{"compound": "amorphous SiO2 with 4.1×10¹⁴ OH/cm²", "system": "reaction O-H* + MoO2Br2 → O-MoO2Br* + HBr at a full inhibitor layer of acetic acid (bound by AcOH + OH* → C2H3O2* + H2O; 3.4 per nm²), in-plane cell area 1.45 nm², pressure of the gas 10 Pa", "method": "transition-state theory on rev-vdW-DF2//r2SCAN+rVV10", "remark": "not checked against measurements; one patch of a glass that a learned potential made; the slab has a lower form; with estimated vibrations", "lg(r_net / s⁻¹) per site, competing pathways excluded, T = 250 °C": -8.6, "lg(r_net / s⁻¹) per site, competing pathways excluded, T = 400 °C": -6.9, "lg(r_net / s⁻¹) per site, competing pathways excluded, T = 550 °C": -5.8}
{"compound": "a-Si3N4 with 4.3 NH2/nm² and 4.3 NH/nm²", "system": "reaction [C2H3O2]* + HfCp2Me2 → Me* + [C2H3O2]Hf(C5H5)2Me (HfCp2Me2 = bis(cyclopentadienyl)dimethylhafnium) at a full inhibitor layer of acetic acid (bound by AcOH + NH2* → C2H3O2* + NH3; 4.3 per nm²), less one molecule per cell,, in-plane cell area 1.16 nm², pressure of the gas 10 Pa", "method": "transition-state theory on HSE06-D3(BJ)//r2SCAN+rVV10", "remark": "not checked against measurements; its edge-sharing tetrahedra may be unusually reactive; one patch of a glass that a learned potential made; the slab has a lower form; with estimated vibrations", "lg(r_net / s⁻¹) per site, competing pathways excluded, T = 150 °C": -18.8, "lg(r_net / s⁻¹) per site, competing pathways excluded, T = 250 °C": -15.9, "lg(r_net / s⁻¹) per site, competing pathways excluded, T = 350 °C": -13.8}